hexagonal GaN (gallium(III) nitride) (P63mc, no. 186), Ge replacing Ga at an edge-type threading dislocation with an a-type Burgers vector, Burgers vector 1/3⟨11-20⟩, line along [0001], glide plane (1-100), core structure: 8 ring, one defect per 10.4 Å of line
functional: HSE06 on r²SCAN geometries
remark: the same calculation in r2SCAN missed its lab check in Si; the clean core has a lower form, which was corrected for
binding energy to the dislocation (positive = attractive) at a Fermi level 0.65 eV above the VBM: 0.53 eV
binding energy to the dislocation (positive = attractive) at a Fermi level 2.84 eV above the VBM: 2.12 eV

reaction Al(CH3)3* → Al(CH3)2* + CH3* on Al/Ni-terminated NiAl(110) precovered with 3.0 (EtCp) per nm², 1.64 nm² cell
functional: optB88-vdW//rev-vdW-DF2
remark: the same calculation in rev-vdW-DF2 missed its lab check on clean surfaces' barriers; the saddle has no imaginary mode on a rigid slab; the layer rearranges into a higher form than its reference, and a lower one may exist; the top lies below the separated reactants or products
Ea of the reverse step, with the products adsorbed apart as the reference: -0.03 eV

amorphous indium silicon oxide (In:Si = 14:1 in atomic ratio) with interstitial hydrogen, 152-atom sample no. 5, Fermi level at the conduction band minimum, against ½H2
functional: HSE06 (relaxed in HSE06)
remark: a learned potential made the glass; the activation energy is too high, to judge by measurements on In-Ga-Zn oxides
formation plus migration energy for long-range diffusion, from the lowest-energy site, charge state +1: -0.26 eV

cubic Rh (metallic rhodium) (Fm-3m, no. 225), silicon impurity atom on the (111) facet, unreconstructed, with the B step (close-packed, with a triangular microfacet), on the vicinal (332) surface with terraces 12.3 Å wide, one Si per 8.0 Å of step
functional: RPBE on rescaled PBEsol geometries
remark: the same calculation in r2SCAN+rVV10 missed its lab check
energetic preference for the best step site over the best terrace site (positive for accumulation at steps): 0.35 eV
change in step line energy upon Si segregation from the terrace to the step edge: -43 meV/Å
log₁₀(θ_step/θ_terrace) for the most favorable step and terrace sites in the dilute Boltzmann limit at 25 °C: 5.9
log₁₀(θ_step/θ_terrace) for the most favorable step and terrace sites in the dilute Boltzmann limit at 200 °C: 3.7
log₁₀(θ_step/θ_terrace) for the most favorable step and terrace sites in the dilute Boltzmann limit at 400 °C: 2.6

cubic MgSe8Zn7 (F-43m, no. 216), Pd dopant on a Mg site (Pd_Mg), an ordered alloy
functional: DD-RSH-CAM
highest thermodynamically stable charge state: 1 e
lower limit of the stable charge states: -1 e

H substituting for one Mo atom at a depth of 1.5 Å in Si-terminated Mo3Si(110), H sits at the side of the vacancy, whose formation is included
functional: r²SCAN+rVV10 on rescaled rev-vdW-DF2 geometries
remark: the same calculation in rev-vdW-DF2 missed its lab check on pure metals
substitution energy of H for Mo, H from gaseous ½ H2, Mo returned to solid Mo: 2.02 eV
impurity segregation energy, E(this site) − E(same site type 4.1 Å deep): -0.22 eV

free-standing (10-10) film of hexagonal La2O3, space group P-3m1, 5 cation layers thick, indexed on a 3.9 × 3.9 × 6.1 Å cell, bare
functional: r²SCAN+rVV10
remark: not checked against measurements; the k-mesh can miss a band edge
electron affinity (EA) from the bulk conduction band minimum, higher-vacuum-level face: 1.44 eV
electron affinity E_vac − EC (bulk EC, lower of the two faces' vacuum levels): 1.41 eV

uncovered amorphous Al2O3 surface, recoil ejection of O from the surface, kick along the outward normal to the O atom, which has 3 O-Al bonds to the surface and lies 0.71 Å below the highest atom, 1.11 nm² cell at 0 K, one trajectory after a recoil of 12.44 eV
functional: r²SCAN molecular dynamics
remark: a learned potential made the glass
force on O at 50.77 fs (positive back toward the surface): 0.53 eV/Å
force on O at 64.24 fs (positive back toward the surface): 0.25 eV/Å

tetragonal HfSiO4 (hafnium orthosilicate) (I41/amd, no. 141), Ti interstitial defect (Ti_i)
functional: r²SCAN with HSE06 band edges
remark: a lower state may be missing; a further charge may be stable
highest thermodynamically stable charge state: 4 e
lower limit of the stable charge states: -2 e

AlH2Cl* → AlHCl* + H* on the Al-terminated Ni2Al3(10-11) surface
functional: optB88-vdW//rev-vdW-DF2
remark: this method puts whole depositions too far uphill
surface reaction energy ΔE, each adsorbate in its own cell: 0.06 eV

amorphous Ga-Zn-O with Ga:Zn = 1:2, O atom (bonded to 1 Ga and 3 Zn; 3.06 Å from the defect) at an O vacancy holding one H (charge -1; as H on metal; the missing O was bonded to 4 Zn; nearest metals Zn at 1.8 Å, Zn at 1.8 Å, Zn at 2.0 Å, Zn at 2.2 Å and Ga at 3.1 Å)
functional: LAK on r²SCAN geometries
remark: such values missed their lab check; a learned potential made the glass; it may ionize in a larger cell; metals trap two of the electrons, and in HSE06 such forms are almost never as stable as charge +1
¹⁷O quadrupole coupling C_Q (eQV_zz/h): -3.11 MHz

cubic AlSc (Pm-3m, no. 221), He at a vacancy trap on the Sc sublattice, He next to 8 Al and 6 Sc
functional: r2SCAN
He vibrational energy ħω (lowest of three modes, frozen host lattice): 49 meV
energy quantum of the second-highest of the three localised helium vibrations with the host held fixed: 49 meV
highest vibrational mode energy ħω of He (host atoms fixed): 49 meV

clean cubic TaN(100) in a distorted geometry, C atom (bonded to 3 H and C; one of 4 alike) of intact adsorbed Zr(NEtMe)4, coverage 0.65 per nm²
functional: RPBE ΔSCF on r²SCAN+rVV10 geometries
remark: not checked against measurements; the thin slab distorts; the surface is metastable, as it has a lower form; the slab is probably too thin, so it may be 0.4 eV off; the hole is probably overscreened in this small cell; a charge-transfer final state, so the main line may lie higher
core-level C 1s binding-energy shift (relative to C bonded to 3 H and C in gaseous Zr(NEtMe)4, after adding the adsorbate-free surface's work function): -0.60 eV

hydrolysis of the Si-H bond of SiH(GeH3)(OH)-H (SiGe cluster model) in water, 3 further explicit waters, in pure water, an alternative to the lowest path found, direct path with no adduct
functional: LC-ωPBE-D3(BJ)/SMD//B3LYP-D4
remark: this method missed its lab check
largest free energy barrier at 25 °C measured from the reactants or any preceding minimum: 108.5 kJ/mol

clean Si(001)-(2×1) surface with Ge as the topmost atomic layer, reaction Al (second layer) + Ge (top layer) → Al (top layer) + Ge (second layer) (direct exchange between the top two layers; the two bonded atoms swap places directly, with no adatom or vacancy to help), 2.36 nm² cell
functional: RPBE//r²SCAN+rVV10
remark: not checked against measurements; the reference surface relaxed to a lower form
activation barrier: 0.93 eV

C2H5–TiSi2(131) adsorption system (Strukturbericht C54 substrate, Si/Ti termination, Miller indices in the a < b < c setting)
functional: rev-vdW-DF2
total net Bader charge summed over the adsorbate atoms: -0.63 e
work function change upon adsorption at one adsorbate per 1.11 nm²: -0.41 eV
highest harmonic wavenumber of the adsorbate: 2990 cm⁻¹

gas-phase reaction Al(CH3CH(CH3)O)(CH3)2 + SiCl(OSiH3)3 → Al(CH3CH(CH3)O)(CH3)Cl + Si(CH3)(OSiH3)3, second reactant: a molecular model of a chloride; surface modeled: silica
functional: ωB97X-D3(BJ)
remark: the pair has a much lower bound form, so the molecule may stay on the site instead
ΔSr(T = 298 K, P = 1 bar): -38.4 J/(mol K)
change in zero-point energy on reaction: 6.2 kJ/mol

polar orthorhombic (Pca21) ZrO2 with Sc on 12.5% of the cation sites and compensating vacancies on 3.12% of the O sites, (001) film at 0% biaxial strain, one quasi-random Zr28Sc4O62 cell
functional: LDA
remark: not checked against measurements; the polar phase is strongly distorted
tr(ε^S)/3 (static, relative): 39.0
κ along the surface normal of the film (static, fixed strain): 64.1
mean high-frequency relative permittivity: 5.39
εa at fixed strain (static, long axis): 22.6
low-frequency dielectric constant along [010], clamped cell: 30.4
static k value along the polar c axis at fixed strain: 64.1

hexagonal V2AlC (vanadium aluminum carbide) (P63/mmc, no. 194), Li interstitial migration
functional: RPBE on r²SCAN geometries
remark: not checked against measurements; a structure wasn't relaxed in its final electronic state
Em in the (001) plane: 0.63 eV
upper bound on the 3D migration barrier: 3.97 eV
formation energy of the highest transition state for Li migration, referenced to bulk Li: 3.23 eV

diamond (Fd-3m) with Ge on 3.12% of the C sites (5.5×10²¹ cm⁻³), periodic array of neutral dopants, at the undoped r2SCAN lattice, no spin-orbit coupling
functional: HSE06 on r²SCAN geometries
remark: not checked against measurements
shift of the lowest VBM sublevel (doped − undoped): -2.058 eV
spectral weight (SW) of the lowest of the levels split from the top of the valence band: 10 %
Ev(doped) − Ev(undoped) for the second-lowest sublevel of the split edge: 0.342 eV
VBM spectral weight (second split component from the bottom): 85 %

protonolysis reaction SiCl4(g) + CH3C(O)OH(g) → SiCl3OC(CH3)(O)(g) + HCl(g)
functional: ωB97M-V//ωB97X-D3(BJ)
Eckart tunneling correction factor for the highest transition state at 100 °C: 1
Eckart tunneling correction factor for the highest transition state at 200 °C: 1
Eckart tunneling correction factor for the highest transition state at 300 °C: 1
Eckart tunneling correction factor for the highest transition state at 400 °C: 1

beta-silicon carbide, B-Al pair (B_Si–Al_Si), in its lowest form at each charge
functional: r2SCAN
remark: not checked against measurements
relaxation volume ΔV_rel of the -1 charge state, Fermi energy at the valence band edge: -2.6 Å³
Ω_rel for q = -1 with EF at the conduction-band minimum: -2.1 Å³
biaxial strain coefficient of the defect formation energy ((001) plane, tensile positive), lowest value over all orientations, charge state -1, Fermi energy at the valence-band edge: 47 meV/%
biaxial strain coefficient of the defect formation energy ((001) plane, tensile positive), highest value over all orientations, charge state -1, Fermi energy at the valence-band edge: 55 meV/%
dE_f/dε for uniaxial stress ∥ [110] (ε > 0 in tension, q = -1, EF = E_VBM, min. over orientations): 10 meV/%
strain coefficient of the formation energy (tension positive) for uniaxial loading along [110] with free lateral relaxation, most positive over orientations, charge -1, Fermi level at EV: 49 meV/%

CH4 on bare tetragonal rutile GeO2(110), coverage 0.93 per nm², intact
functional: HSE06-D3//r²SCAN+rVV10
remark: depends on the slab's thickness
binding energy to the surface (negative if bound): -0.30 eV

bare (001) surface of the monoclinic polymorph of ZrO2, ordered monolayer of the sulfonic acid C6H6O3S (R-SO3H → RSO3* + H*, R = phenyl, H* on a surface anion)
functional: optB88-vdW on rev-vdW-DF2 geometries
remark: this kind of calculation missed its lab check; at one density or more, includes a rearrangement of the surface
most favorable packing density by energy per molecule (2.48 or 3.73): 2.48 molecules/nm²